First-principles data

r2SCAN+rVV10 run on Li5MgSbTe2 (0001) (#164) finished: specific surface energy = 0.34 J m⁻²
r2SCAN+rVV10 run on Zn3Te2Se (101) (#9) finished: specific surface energy = 0.46 J m⁻²
r2SCAN run on TiMnCo4Ge2 (110) (#141) finished: specific surface energy = 2.15 J m⁻²
r2SCAN run on NaGaS2 (I-42d), (211) surface finished: specific surface energy = 0.54 J m⁻²